According to r²SCAN, a neutral Au-on-La antisite (site 1 of 3) in La5Rh2Au (Fmmm) (32-atom cell) has an electronic DOS in a window of about ±0.4 eV centered on the Fermi energy of 0.920 states/eV per atom.